First-principles data

Task: estimate the r2SCAN+rVV10 result for BiRhS (P213).
Answer: E_form -0.5 eV per atom

Q: What does Meep, on r2SCAN+U with the gap of HSE06 give for Ni2Mn3O8 (Pmn21)?
A: The wire-grid polarisation extinction ratio for 248 nm light is 42.7 dB and the wire-grid polarizer transmittance at 248 nm is 40 %.

Q: What does DFT-r2SCAN give for V7W (Im-3m)?
A: The cell volume per atom is 14 Å3/atom.

Q: What does DFT-r2SCAN give for Cu3Ru4O12 (Im-3)?
A: The cell volume per atom is 10 Å3/atom.

Task: estimate the G0W0 with spin-orbit coupling result for MgBeSe2 (I-42d).
Answer: theoretical Eg 4.4 eV

Task: estimate the DFT-r2SCAN result for a (100)-oriented surface of Mg3Se2S (Cmc2_1).
Answer: IP 6.7 eV

Q: What does G0W0@r2SCAN give for Cu4Au3Al (P4/mmm)?
A: The G0W0 quasiparticle lifetime of electrons 2 eV above the Fermi level is 13.2 fs, the λ_IMFP of electrons at an energy of 2 eV (G0W0) is 16.5 nm, the λ_IMFP of electrons at an energy of 5 eV (G0W0) is 3.4 nm, the G0W0 quasiparticle lifetime of holes 2 eV below the Fermi level is 24.1 fs and the inelastic scattering length of holes at 2 eV in the G0W0 approximation is 4.3 nm.

Task: estimate the DFT-HSE06 result for CuCdGaS3 (C2221).
Answer: E_form -0.7 eV per atom

Q: What does DFT-r2SCAN give for the (100) surface of HfZrO (P21/c)?
A: The surface energy per unit area is 1.9 J/m2.

Task: estimate the DFT-r2SCAN result for BaGa2SiS6 (P1).
Answer: cell volume per atom 23 Å3/atom

Task: estimate the DFT-r2SCAN result for a (010)-oriented surface of Ga5As3Se3 (Cm).
Answer: surface energy per unit area 0.6 J/m2

Task: estimate the r2SCAN+rVV10 result for bismuth monotelluride (P-3m1).
Answer: largest principal plasma frequency 0.39 eV